silicon nitride, recoiling Si atom, β-Si3N4 structure, bonded to 4 N, 182-atom cell at 0 K, kicked along [-0.54 0.06 0.49 -1], 34° from pointing at a bonded neighbour, on a line that passes 0.3 Å from the Si atom 3.0 Å ahead, one trajectory after a recoil of 97.2 eV by r2SCAN molecular dynamics => number of atoms left out of place (interstitial, shifted or on another element's site) 4, number of atoms that took a like atom's site 0.00, final distance of the struck atom from its site 2.2 Å
a shorted capacitor of polar (Pca21) Hf0.5Zr0.5O2 (001) between O-ended IrO2(100) electrodes, 8 cation planes thick, ordered alloy, rutile IrO2 strained to fit the film, abrupt single-domain model, polarization counted from cubic fluorite, with 1/2 O removed and 1/2 F added for each outermost cation at its top interface, polarized toward the top interface, at the interface that the polarization points toward by r2SCAN+rVV10 (remark: not checked against measurements; an electrode reconstructed; the film became distorted at an interface; the film reconstructed here) => areal density of contacts from the film's Zr to the electrode's O 7.6 per nm², shortest length of contacts from the film's Zr to the electrode's O 1.98 Å, mean length of contacts from the film's Zr to the electrode's O 2.20 Å, areal density of contacts from the film's F to the electrode's Ir 2.5 per nm², shortest length of contacts from the film's F to the electrode's Ir 2.03 Å, mean length of contacts from the film's F to the electrode's Ir 2.12 Å
the aqueous cleavage of the Si-O bond of Si(OH)3-OSi(NH2)3 (a cluster model of silicon oxynitride) by HF, 3 further explicit waters, etchant at 1 mol/L, associative path by ωB97M-V/SMD//B3LYP-D4 (remark: this method missed its lab check; the change with temperature is unreliable) => Gibbs energy barrier at 80 °C (largest rise from the reactants or any minimum reached first) 42.6 kJ/mol, log10 of the Eyring rate per bond in s⁻¹ (80 °C, 1 mol/L of etchant) 6.6
amorphous indium zinc oxide with an atomic In:Zn ratio of 5:1, O atom (neighbours In at 2.22 Å (which has 6 O), In at 2.22 Å (5 O), In at 2.25 Å (6 O), In at 2.29 Å (5 O); 2.43 Å from the defect) at an O vacancy (charge +2; the missing O was bonded to 3 In; nearest metals In at 2.3 Å, In at 2.4 Å, In at 2.4 Å, In at 3.2 Å and In at 3.5 Å), 1 eV broadening, energy scale calibrated to ZnO's measured peak by r2SCAN with half a core hole (remark: not checked against measurements; a learned potential made the glass) => peak cross-section of the O K-edge absorption (1st of 2 peaks) 1.50 Mb, peak cross-section of the O K-edge absorption (2nd of 2 peaks) 0.82 Mb